hexagonal Lu2Mg2O5 (space group P6_3/mmc, hexagonal) by HSE06 => lowest photon energy hν with α ≥ 10 μm⁻¹ 5.957 eV, R(589 nm) 8.465 %, n(589 nm) 1.821, extinction coefficient κ (λ = 589 nm) 0.000, n(193 nm) 2.189, extinction coefficient κ (λ = 193 nm) 0.278
Hf2Ni4ZnAl (space group P-3m1) by SevenNet-0 (machine-learned potential) => B_0 159 GPa
Sr8Ir4Fe3Co (space group R3m) by rVV10 (remark: doubtful: it includes the strain energy of another functional's geometry) => formation enthalpy -0.12 eV atom⁻¹
hexagonal C2GaSiZr4 (space group P-6m2, hexagonal) by r²SCAN => atomic volume 16.6 Å³/atom
trigonal Ge2Pt7Si2 (space group P3m1, trigonal) by r²SCAN+rVV10 (remark: doubtful: it includes the strain energy of another functional's geometry) => formation enthalpy -0.36 eV atom⁻¹
triclinic Cu2O6PbSr3 (space group P-1, triclinic), 44% unlike-species pairs, P-1 ordering by GGA-PBEsol => atomic volume 14.3 Å³/atom
tetragonal As2CaMn (space group I4/mmm, tetragonal), at 1.5 GPa by GGA-PBEsol => magnetic moment 0.00 μ_B/atom
Ta4VWMn2 (space group P4/mmm), +2% biaxial strain in the (001) plane by PET-MAD-S 1.6 (machine-learned potential) => elastic strain energy 16.84 meV/atom, average in-plane normal stress (+ tensile, − compressive) 8.672 GPa
tetragonal Co2RuV (space group P4/mmm, tetragonal) by GGA-PBEsol => wavenumber of the lowest-lying optical phonon at the Brillouin zone centre (negative if imaginary) 175.5 cm⁻¹
orthorhombic Cu2S4SiZn (space group Ama2, orthorhombic) by SCAN+rVV10 => computed direct band gap 1.472 eV [expt.: Cu2S4SiZn (wurtz-stannite, Pmn21): smallest direct gap 3.32 eV (300 K)]
rhombohedral CuPdSn6 (space group R-3, rhombohedral), cell parameters taken from CuAuSn6 by SG4 => computed energy gap 0.00 eV
CoAl6 (space group R-3m) by PET-OMat-S (machine-learned potential) (remark: without LO-TO splitting) => highest Γ-point phonon frequency 345 cm⁻¹
orthorhombic Ba2Se3Sr2Te (space group Pmmm, orthorhombic), biaxially strained by -2% in the (001) plane by r²SCAN => atomic volume 34.9 Å³/atom
monoclinic Gd2O3 (space group C2/m, monoclinic) by r²SCAN => CBM effective mass 1.86 m_e
tetragonal Ag4AlSc5 (space group P4/mmm, tetragonal) by PET-OMat-S (machine-learned potential) => atomic volume 20.2 Å³/atom
tetragonal FePd6Sb (space group P4/mmm, tetragonal) by LDA => atomic volume 14.6 Å³/atom
orthorhombic NOSb (space group I2_12_12_1, orthorhombic) by r²SCAN => shear modulus (VRH average) 11.54 GPa, polycrystalline Young's modulus (Hill) 29.79 GPa, Poisson's ratio (Hill) 0.291, isotropic aggregate V_P 3.053 km/s, transverse elastic wave velocity in the polycrystal 1.658 km/s
SrRh6Sn3P (space group P-6m2) by GGA-PBEsol => density of states within about 0.4 eV of the Fermi energy 0.444 states/eV per atom
rhombohedral O6Y2Zn3 (space group R3m, rhombohedral) by r²SCAN (remark: doubtful) => directional harmonic mean hole mass ⟨1/m_h*⟩⁻¹ 1.960 m_e
Co2Pd2Fe (space group I4mm) by r²SCAN (remark: doubtful: it relaxed to a cell whose proportions differ from the given one's by over 8%) => elastic stiffness constant C13 185.3 GPa, elastic stiffness constant C33 211.8 GPa, elastic stiffness constant C44 110.1 GPa, maximum spin magnetic moment on a single atom 3.218 Bohr magnetons, Poisson's ratio (Hill) 0.369, isotropic aggregate V_P 5.068 km/s
tetragonal PdV5 (space group P4/mmm, tetragonal), biaxially strained by -0.8% in the (001) plane by GGA-PBEsol => atomic volume 13.2 Å³/atom
V3Cr3Ge2 (space group R32) by r²SCAN => lattice parameter a 6.545 angstrom, c lattice constant 8.031 angstrom, density 7.593 g/cm3, mean NN distance 2.383 angstrom
orthorhombic CdCs2Si (space group Cmcm, orthorhombic) by r²SCAN (remark: doubtful: it includes the strain energy of another functional's geometry) => formation enthalpy -0.07 eV atom⁻¹
rhombohedral HgIn4P4S (space group R3m, rhombohedral) by r²SCAN => atomic volume 25.8 Å³/atom